## V_O–2H complex near the interface of a-Al2O3 on a-SiO2, 1.2 Å into the a-Al2O3 from interface 1
DFT (r2SCAN) results
remark: one site in one model; the defect moves or rebonds away from this site; a nearby site is lower; a lower state of another sort isn't counted; not checked against measurements
binding energy (positive if bound) relative to 2 free H atoms (Fermi level at the CBM of amorphous Al2O3): 5.58 eV

## As vacancy decorated with 2 H atoms in the interfacial region of Al2O3 on cation-terminated In0.5Ga0.5As(001), d = 2.0 Å into In0.5Ga0.5As, measured from interface 1 (Al2O3 on the upper, cation-terminated (001) face of In0.5Ga0.5As)
DFT (r2SCAN) results
remark: one site in one model; includes a wider rearrangement of the stack; not checked against measurements
binding energy (positive if bound) relative to 2 free H atoms (charge +1 before and after): 4.60 eV
binding energy (positive if bound) relative to 2 free H atoms (charge 0 before and after): 4.51 eV
binding energy (positive if bound) relative to 2 free H atoms (charge -1 before and after): 4.60 eV
binding energy (positive if bound) relative to 2 free H atoms (Fermi level at the VBM of In0.5Ga0.5As): 4.60 eV
binding energy (positive if bound) relative to 2 free H atoms (Fermi level at mid-gap of In0.5Ga0.5As): 4.60 eV
binding energy (positive if bound) relative to 2 free H atoms (Fermi level at the CBM of In0.5Ga0.5As): 4.60 eV

## a regular Si-Si bond with added 2 H near the interface of Si4O5N2 on Si(001), 0.1 Å into the amorphous Si4O5N2 from interface 2
HISS results
remark: one site in one model; a lower state of another sort isn't counted; not checked against measurements
binding energy (positive if bound) relative to 2 free H atoms (charge 0 before and after): 4.00 eV
binding energy (positive if bound) relative to 2 free H atoms (Fermi level at the VBM of Si): 4.00 eV
binding energy (positive if bound) relative to 2 free H atoms (Fermi level at mid-gap of Si): 4.00 eV
binding energy (positive if bound) relative to 2 free H atoms (Fermi level at the CBM of Si): 4.00 eV

## C vacancy with added 2 H near the interface of SiO2 on the polar faces of 4H-SiC, depth 3.8 Å in the 4H-SiC, SiO2 on Si-face (0001), interface 1
hybrid DFT (HSE06) results
remark: one site in one model; not checked against measurements
binding energy (positive if bound) relative to 2 free H atoms (Fermi level at mid-gap of 4H-SiC): 4.90 eV
binding energy (positive if bound) relative to 2 free H atoms (Fermi level at the CBM of 4H-SiC): 4.29 eV

## V_O carrying 2 extra H atoms near the amorphous HfO2/single-layer MoS2 interface, 1.1 Å into the a-HfO2 from interface 1
r2SCAN+rVV10 results
remark: one site in one model; the defect moves or rebonds away from this site; a lower structure may be missing; the passivant doesn't stay bonded at the defect; not checked against measurements
binding energy (positive if bound) relative to 2 free H atoms (Fermi level at the VBM of monolayer MoS2): 7.89 eV
binding energy (positive if bound) relative to 2 free H atoms (Fermi level at mid-gap of monolayer MoS2): 6.16 eV